Simulation summary

At the r2SCAN with HSE06 band edges level, $\mathrm{Co_{Ga}}$ in orthorhombic AgGaS$_{2}$ shows a ZPL energy for electron capture by the 0 charge state of 1.42 eV, a reorganization energy for electron capture by the q = 0 defect of 0.16 eV, an E$_{em}$ (radiative e⁻ capture, initial charge 0) of 1.26 eV and an emission FWHM at 300 K for electron capture in charge state 0 of 0.21 eV. According to r2SCAN with HSE06 band edges, $\mathrm{V_{Zn}}$ in ZrCuSiAs-type LaZnAsO (at the chemical potential limit most favorable to the defect) has a formation energy in the 0 charge state with the Fermi level at the valence band maximum of 1.39 eV, a formation energy in the -1 charge state with the Fermi level at the valence band maximum of 1.41 eV and a formation energy in the -2 charge state with the Fermi level at the valence band maximum of 1.47 eV. According to r2SCAN with HSE06 band edges, $\mathrm{C_{As}}$ in Cd$_{2}$Si$_{2}$AsP$_{3}$ [C2, #5] (at the chemical potential limit most favorable to the defect) has a formation energy in the +1 charge state with the Fermi level at the valence band maximum of 3.51 eV, a formation energy in the 0 charge state with the Fermi level at the valence band maximum of 3.01 eV and a formation energy in the -1 charge state with the Fermi level at the valence band maximum of 3.04 eV. According to DFT-r2SCAN, a random solid solution of ZrGeSi (Si fraction 0.75) [Pnma, #62] has a ΔH$_{mix}$ of 4.5 meV per atom, an Ω (regular solution model) of 0.048 eV per shared site, a density ρ of 6.04 g/cm3 and a departure of the cell volume from Vegard's law (positive if larger) of 0.0 %.